Task: estimate the PBEsol result for MoOsTa2 [Fm-3m].
Answer: calculated energy gap 0.0 eV

Q: What does PBEsol+DMFT give for Mo5Ti2 [R-3m]?
A: The calculated energy gap is 0.0 eV.

Q: What does HSE06 give for the (10-10) surface of Hf3C2N [P-3m1] (8.4 Å film)?
A: The calculated energy gap is 0.0 eV.

Task: estimate the HSE06 result for the (110) face of Al2LaSc [P4/mmm] (7.5-Å-thick slab).
Answer: calculated energy gap 0.0 eV

Task: estimate the HISS+SOC result for the (100) surface of LuAlSi [Cmcm] (7.9 Å film).
Answer: calculated energy gap 0.0 eV

Q: What does HSE03 give for the (11-20) face of AcBi2Li2Rb [P-3m1] (9.8-Å-thick slab)?
A: The calculated energy gap is 0.9 eV.

Q: What does HSE06 give for Sr5N2SeS [Cm]?
A: The calculated energy gap is 1.6 eV.

Q: What does HSE06 give for the (100) face of AuIn2Pd8 [C2/m] (13.4-Å-thick slab)?
A: The calculated energy gap is 0.0 eV.